{"formula": "monoclinic CuSmS2", "sg": "P21/c, no. 14", "xc": "r2SCAN+rVV10", "ρ [g/cm3]": 6.06, "E_hull (compound itself excluded from the hull) [meV atom⁻¹]": -37}
{"formula": "NaAg2SI", "sg": "P4/mbm", "xc": "HSE06", "calculated direct gap E_g^dir [eV]": 1.31}
{"formula": "monoclinic CuAgCs2O2", "sg": "C2/m, no. 12", "xc": "r2SCANh", "enthalpy of formation [eV per atom]": -0.95}
{"formula": "rhombohedral NaYC2O6", "sg": "R-3c, no. 167", "xc": "r²SCAN", "ρ [g/cm3]": 3.20, "E_hull (compound itself excluded from the hull) [meV atom⁻¹]": 25, "cohesive energy per atom [eV per atom]": 6.01}
{"formula": "monoclinic Cr3Fe2Na5S10", "sg": "C2/m, no. 12", "xc": "r²SCAN", "volume per atom [Å^3/atom]": 18.0}
{"formula": "tetragonal MgCsP", "sg": "P4/nmm, no. 129", "xc": "PBE", "net spin moment [μ_B/atom]": 0.00}
{"formula": "NaMn3O4", "sg": "Pm-3m", "xc": "r²SCAN", "volume per atom [Å^3/atom]": 10.3}
{"formula": "hexagonal BiCuCa", "sg": "P63mc, no. 186", "xc": "r2SCAN+rVV10", "volume per atom [Å^3/atom]": 24.0}
{"formula": "rhombohedral VCrLiTe3", "sg": "R-3, no. 148", "xc": "r2SCAN+rVV10", "volume per atom [Å^3/atom]": 22.6}
{"formula": "orthorhombic Os2BaO6", "sg": "Cmmm, no. 65", "xc": "r²SCAN", "enthalpy of formation [eV per atom]": -1.61}
{"formula": "monoclinic CrMnCa2O6", "sg": "C2/m, no. 12", "xc": "r2SCAN+U", "net spin moment [μ_B/atom]": 0.00}
{"formula": "hexagonal FeI3O9", "sg": "P63, no. 173", "xc": "r²SCAN", "enthalpy of formation [eV per atom]": -0.51}
{"formula": "tetragonal Zn3K2Te4", "sg": "P42/nnm, no. 134", "xc": "r2SCAN+rVV10", "volume per atom [Å^3/atom]": 30.4}
{"formula": "monoclinic ZrNa2O3", "sg": "C2/m, no. 12", "xc": "r²SCAN", "ρ [g/cm3]": 4.13, "E_hull (compound itself excluded from the hull) [meV atom⁻¹]": -162, "cohesive energy per atom [eV per atom]": 5.54, "experiment": "ZrNa2O3 (C2/c): density 4 g/cm³"}
{"formula": "hexagonal Al2CoZr6", "sg": "P-62m, no. 189", "xc": "r²SCAN", "volume per atom [Å^3/atom]": 20.2}
{"formula": "rhombohedral Ga2CaN2", "sg": "R-3m, no. 166", "xc": "r²SCAN", "ρ [g/cm3]": 5.22, "E_hull (compound itself excluded from the hull) [meV atom⁻¹]": 15, "cohesive energy per atom [eV per atom]": 4.23}